DFT results

Ir(C₂H₄)₂(acac) adsorbed on Ir(211) precovered with 5.5 H per nm², 1.82 nm² cell, acac: acetylacetonate by RPBE//rev-vdW-DF2 (remark: the same calculation in rev-vdW-DF2 missed its lab check on clean surfaces; it may split as it lands) => change in adsorption energy relative to the clean surface (positive = weaker binding) 1.00 eV
Ru(C2H5)Cp(CO)2 adsorbed on Ru(10-15) precovered with 8.9 CO per nm², 1.69 nm² cell by optB88-vdW//rev-vdW-DF2 (remark: the same calculation in rev-vdW-DF2 missed its lab check on clean surfaces; it binds differently on the clean surface) => change in adsorption energy relative to the clean surface (positive = weaker binding) 1.26 eV